compound, symmetry, functional, formation energy [eV/atom]
monoclinic ZrGa3O6, "P21/c, No. 14", DFT-r2SCAN, -2.5
monoclinic TiY2O7, "C2/m, No. 12", r2SCAN+rVV10, -2.9